{"compound": "amorphous SiO2 with a free OH density of 1.4 nm⁻²", "system": "etch step (*O)SiF3 + HF(g) + H2O(g) → *OH + H2O(g) + SiF4(g) (HF breaking the last Si-O back bond, with H2O as the proton's relay; once the site has reacted with 2 HF), at the Si that starts bonded to F at 1.56, F at 1.57, F at 1.58 and O at 1.59 Å, whose 1.59 Å bond breaks, 1.45 nm² cell", "method": "HSE06-D3(BJ)//r2SCAN+rVV10", "remark": "r2SCAN+rVV10 missed its lab check on barriers; a higher saddle may lie on the way; one patch of a glass that a learned potential made; one site of one small amorphous model; the saddle covers only a later part of the step; the surface is metastable, as it has a lower form", "barrier height relative to the separated reactants [eV]": -0.46}